DFT results

According to rev-vdW-DF2, the reaction Ru(C2H5)Cp(CO)2* → RuCp(CO)2* + C2H5* on Ru(0001) precovered with 10.1 O per nm² (lateral cell area: 1.59 nm²) (remark: this method missed its lab check on clean surfaces' barriers; it binds differently on the clean surface) has a coverage-induced shift of the transition-state energy from its clean-surface value, both relative to the gas phase of 2.06 eV.
According to rev-vdW-DF2, the reaction H2* → 2 H* on Mo(321) precovered with 7.2 C per nm² (1.11 nm² cell) (remark: this method missed its lab check on clean surfaces' barriers; the surface itself rearranges; the clean surface's value is doubtful) has a coverage-induced shift of the transition-state energy from its clean-surface value, both relative to the gas phase of -0.02 eV.